DFT results

Crystal; System; Functional; Remark; Result
adsorbed H atom on the (211) surface of Rh precovered with 2.2 CF3C(O)CHC(O)CF3 per nm²; 1.78 nm² cell, hfac: hexafluoroacetylacetonate; rev-vdW-DF2; "this method missed its lab check on clean surfaces; the layer rearranges into a lower form than its reference; the search may have missed a lower arrangement of the layer"; formation energy (against H2(g)) -0.45 eV
Ru(cymene) adsorbed on Ru(10-15) precovered with 8.9 O per nm²; 1.69 nm² cell, cymene: p-cymene; r2SCAN+rVV10//rev-vdW-DF2; "the same calculation in rev-vdW-DF2 missed its lab check on clean surfaces; the layer has a lower arrangement that the search missed; the search may have missed a lower arrangement of the layer"; formation energy (against Ru(s), CH4(g) and H2(g)) 6.85 eV
N vacancy near the pseudomorphic Al0.5Ga0.5N/GaN(0001) interface; 1.5 Å into the Al0.5Ga0.5N from interface 2, the N face, (000-1), of GaN against Al0.5Ga0.5N, at a site bonded to 2 Al + 2 Ga, Fermi level at the VBM of GaN, against N2 molecules; HISS; "one site in one model; not checked against measurements"; "formation energy (charge +3) 0.21 eV; formation energy (charge +2) 1.08 eV; formation energy (charge +1) 1.89 eV; formation energy (charge 0) 5.56 eV; formation energy (charge -1) 9.50 eV"
interstitial O near the interface of HfO2/SiO2 on Si(110); 1.6 Å into the amorphous HfO2 from interface 3, the second interface of SiO2 with HfO2, bonded to 2 Hf + 1 O at charge 0, bonded to 3 Hf at charge -2, Fermi level at the VBM of Si, against O2 molecules; HISS; "one site in one model; its depth differs with its charge; not checked against measurements"; formation energy (charge -1) 1.36 eV
fluorine incorporated in place of oxygen in an amorphous oxide of In, Ga and Zn in the atomic ratio 3:1:1; EF = EC, relative to ½F2 and ½O2, O site with In neighbors at 2.10, 2.18, 2.23 and 2.40 Å in the pristine host; HSE; "a learned potential made the glass; not checked against measurements; one site in one model; includes a lasting rearrangement of the glass"; formation energy (charge +1) -1.11 eV
SiH3SiHSiH3 on Ni-terminated δ-Ni2Si(100) (b < a < c setting) with 5.7 CO nm⁻² preadsorbed; simulation cell of 1.05 nm² in the surface plane; r2SCAN+rVV10//rev-vdW-DF2; "the same calculation in rev-vdW-DF2 missed its lab check on clean surfaces; the layer rearranges into a higher form than its reference, and a lower one may exist; an adsorbate has partly split"; formation energy (against SiH4(g) and H2(g)) -1.92 eV
interstitial O near the interface of Al2O3 on GaN(0001); 5.4 Å into the GaN from interface 2, the N face, (000-1), of GaN against Al2O3, bonded to 4 Ga at charge +2, bonded to 2 Ga + 1 N at charge 0, Fermi level at the VBM of GaN, against O2 molecules; r²SCAN; "one site in one model; not checked against measurements"; formation energy (charge 0) 1.74 eV
SiH3SiHSiH3 on Ni/Si-terminated NiSi(111) in the presence of preadsorbed chlorine (6.9 × 10¹⁴ atoms/cm²); simulation cell of 1.16 nm² in the surface plane; rev-vdW-DF2; this method missed its lab check on clean surfaces; "formation energy (against SiH4(g) and H2(g)) -0.47 eV; change in adsorption energy from the clean surface (positive if weaker) 0.70 eV"
HCOO adsorbed on Mo(321) precovered with 2.7 CH2CHCH2 per nm²; 1.11 nm² cell; r2SCAN+rVV10//rev-vdW-DF2; the same calculation in rev-vdW-DF2 missed its lab check on clean surfaces; "formation energy (against H2O(g), CH4(g) and H2(g)) -0.12 eV; change in adsorption energy from the clean surface (positive if weaker) 0.27 eV"
CH3CCCCH2 adsorbed on Al/Rh-terminated RhAl(110) precovered with 15.8 Al per nm²; 1.01 nm² cell; rev-vdW-DF2; "this method missed its lab check on clean surfaces; the surface itself rearranges"; "formation energy (against CH4(g) and H2(g)) 5.96 eV; change in adsorption energy from the clean surface (positive if weaker) 0.13 eV"
H_i near the a-Al2O3/a-Si3N4 interface; distance to interface 2 = 3.8 Å, in a-Si3N4, CN(N) = 1 at q = +1, CN(Si) = 1 at q = -1, EF - E_VBM(a-Si3N4) = 0, μ referenced to H2 molecules; HSE; "one site in one model; not converged with the cell's size; its depth differs with its charge; not checked against measurements"; formation energy (charge -1) 1.95 eV
an O vacancy near the interface of amorphous SiO2 on monolayer MoS2; 3.2 Å into the amorphous SiO2 from interface 2, at a site bonded to 2 Si, Fermi level at the VBM of monolayer MoS2, against O2 molecules; HSE06+D3(BJ); "one site in one model; not checked against measurements"; "formation energy (charge +1) 6.80 eV; formation energy (charge 0) 5.79 eV"
As_In point defect close to the HfO2/InAs(001) interface, In-terminated on the InAs side; 0.9 Å into the InAs from interface 2, the lower cation-terminated (001) face of InAs against HfO2, at a site bonded to 2 As + 2 O, Fermi level at the VBM of InAs, against grey As and tetragonal In; HSE; "one site in one model; a hybrid's energy for a metal is a doubtful reference; not checked against measurements"; "formation energy (charge +2) 0.03 eV; formation energy (charge +1) 0.84 eV; formation energy (charge 0) 1.39 eV"
Hf/N-terminated HfN(100) with adsorbed cyclo-C(CH)CHCHCHCH; -; rev-vdW-DF2; this method missed its lab check; formation energy (against CH4(g) and H2(g)) 5.82 eV
CH2OH adsorbed on Ir(111) precovered with 7.8 Cl per nm²; 1.03 nm² cell; optB88-vdW//rev-vdW-DF2; "the same calculation in rev-vdW-DF2 missed its lab check on clean surfaces; the layer rearranges into a higher form than its reference, and a lower one may exist; the search may have missed a lower arrangement of the layer"; "formation energy (against CH4(g), H2O(g) and H2(g)) 1.17 eV; change in adsorption energy from the clean surface (positive if weaker) 0.43 eV"
near-interface V_C for SiO2 on polar-face 4H-SiC (model 3); 0.7 Å into the 4H-SiC from interface 2, the C face, (000-1), of 4H-SiC against SiO2, at a site bonded to 4 Si, Fermi level at the VBM of 4H-SiC, against graphite; HSE; "one site in one model; the defect moves or rebonds away from this site; includes a wider rearrangement of the stack; not checked against measurements"; formation energy (charge 0) 2.07 eV
adsorbed CH3CH2CHC on the Al/Cu-terminated (001) facet of the η2 phase of CuAl (lattice parameters a > c > b); -; RPBE//rev-vdW-DF2; the same calculation in rev-vdW-DF2 missed its lab check; formation energy (against CH4(g) and H2(g)) 5.10 eV
CCHN on the mixed cobalt/silicon-terminated CoSi2 (110) surface; -; optB88-vdW//rev-vdW-DF2; the same calculation in rev-vdW-DF2 missed its lab check; formation energy (against CH4(g), NH3(g) and H2(g)) 2.88 eV
Al(dmap) adsorbed on Al/Cu-terminated θ-CuAl2(101); dmap: 1-dimethylamino-2-propoxide; RPBE//rev-vdW-DF2; the same calculation in rev-vdW-DF2 missed its lab check; formation energy (against Al(s), CH4(g), H2O(g), NH3(g) and H2(g)) 4.32 eV
interstitial O near the orthorhombic HfO2(100)/amorphous SiO2 interface; 5.6 Å into the orthorhombic HfO2 from interface 2, bonded to 3 Hf + 1 O at charge 0, bonded to 3 Hf at charge -2, Fermi level at the VBM of orthorhombic HfO2, against O2 molecules; r²SCAN; "one site in one model; not checked against measurements"; "formation energy (charge 0) 1.51 eV; formation energy (charge -1) 3.38 eV; formation energy (charge -2) 4.55 eV"
atomic Al adsorbed on Al/Co-terminated CoAl(110) precovered with 6.6 O per nm²; simulation cell of 0.91 nm² in the surface plane; RPBE//rev-vdW-DF2; the same calculation in rev-vdW-DF2 missed its lab check on clean surfaces; "formation energy (against Al(s)) -0.68 eV; change in adsorption energy from the clean surface (positive if weaker) -0.34 eV"
V_Si near the interface of HfO2 over SiO2 on Si0.75Ge0.25(001) biaxially strained to Si; 7.3 Å into the Si0.75Ge0.25 from interface 4, the lower (001) face of Si0.75Ge0.25 against SiO2, at a site bonded to 1 Ge + 3 Si, Fermi level at the VBM of Si0.75Ge0.25, against Si; HISS; "one site in one model; includes a wider rearrangement of the stack; the carrier is trapped on other atoms nearby; not checked against measurements"; formation energy (charge +1) 4.02 eV
AlH3F adsorbed on Al/Ru-terminated RuAl(110); -; RPBE//rev-vdW-DF2; the same calculation in rev-vdW-DF2 missed its lab check; formation energy (against Al(s), HF(g) and H2(g)) -3.16 eV
an O vacancy near the interface of Al2O3 on Si(001); 2.3 Å into the amorphous Al2O3 from interface 2, the lower (001) face of Si against Al2O3, at a site bonded to 3 Al, Fermi level at the VBM of Si, against O2 molecules; HSE; "one site in one model; not converged with the cell's size; a lower structure may be missing; not checked against measurements"; formation energy (charge +2) 4.08 eV
atomic H adsorbed on Si-terminated tetragonal WSi2(112) precovered with 14.5 Si per nm²; 1.24 nm² cell; RPBE//rev-vdW-DF2; "the same calculation in rev-vdW-DF2 missed its lab check on clean surfaces; the surface itself rearranges; the search may have missed a lower arrangement of the layer"; "formation energy (against H2(g)) -0.63 eV; change in adsorption energy from the clean surface (positive if weaker) -0.11 eV"
nitrogen vacancy near the Si3N4/GaN(1-100) interface; 4.4 Å into the GaN from interface 2, at a site bonded to 4 Ga, Fermi level at the VBM of GaN, against N2 molecules; HISS; "one site in one model; not checked against measurements"; "formation energy (charge +1) 1.11 eV; formation energy (charge 0) 4.62 eV; formation energy (charge -1) 8.21 eV"
extra carbon atom in an interstitial position near the Al2O3/SiC(0001) boundary (4H polytype); 3.1 Å into the amorphous Al2O3 from interface 1, the Si face, (0001), of 4H-SiC against Al2O3, bonded to 1 Al + 2 O at charge +2, bonded to 4 Al at charge -4, Fermi level at the VBM of 4H-SiC, against graphite; HSE; "one site in one model; includes a wider rearrangement of the stack; its depth differs with its charge; not checked against measurements"; formation energy (charge -2) 7.88 eV
interstitial H in amorphous In-Al oxide (In:Al = 2:1); mean over sites, Fermi level at the conduction band minimum, against ½H2; HISS; "a learned potential made the glass; not checked against measurements"; "formation energy (charge +1) -0.30 eV; formation energy (charge -1, counting only the hydride at -1) 0.58 eV"
SiHI2 on Co/Si-terminated CoSi(100) in the presence of preadsorbed iodine (5.1 × 10¹⁴ atoms/cm²); simulation cell of 1.17 nm² in the surface plane; rev-vdW-DF2; "this method missed its lab check on clean surfaces; the layer rearranges into a higher form than its reference, and a lower one may exist; the search may have missed a lower arrangement of the layer"; "formation energy (against HI(g), SiH4(g) and H2(g)) -1.44 eV; change in adsorption energy from the clean surface (positive if weaker) 2.41 eV"
As-on-Ga substitution close to the interface of a pseudomorphic In0.5Ga0.5As layer on InP(001); 2.3 Å into the In0.5Ga0.5As from interface 1, at a site bonded to 4 As, Fermi level at the VBM of In0.5Ga0.5As, against grey As and α-Ga; HSE; "one site in one model; a hybrid's energy for a metal is a doubtful reference; not checked against measurements"; "formation energy (charge +2) 1.66 eV; formation energy (charge +1) 1.83 eV; formation energy (charge 0) 2.29 eV"
interstitial O in a non-crystalline In-Ga-Zn mixed oxide (In:Ga:Zn = 1:2:1 by moles of metal); at a site where it rests at charge 0 as a peroxide ion, with O bonded to Ga at 1.91 Å, Zn at 1.94 Å, and O bonded to Ga at 1.87 Å, Fermi level at the conduction band minimum, against ½O2; HSE; "a learned potential made the glass; not checked against measurements, and a related check on crystals missed; one site in one model; includes a lasting rearrangement of the glass"; formation energy (charge -2) -1.42 eV
near-interface Si vacancy, SiO2 on relaxed (001) Si0.25Ge0.75; 0.2 Å into the amorphous SiO2 from interface 1, at a site bonded to 2 O + 2 Si, Fermi level at the VBM of Si0.25Ge0.75, against Si; HSE; "one site in one model; the defect moves or rebonds away from this site; includes a wider rearrangement of the stack; not converged with the cell's size; not checked against measurements"; formation energy (charge -2) 3.30 eV